Simulation summary

crystal	symmetry	functional	result
VPS3	P-31m	r²SCAN+rVV10	density 3.06 g/cm³; energy above competing phases -39 meV/atom; cohesive energy 4.33 eV/atom
VCrGaC	P6_3mc	r²SCAN	magnetic moment 0.00 μB per atom
YMnAl	P-62m	r²SCAN	magnetic moment 0.51 μB per atom
Zr3Pt3Sb4	I-43d	r²SCAN	volume 21.1 Å³ per atom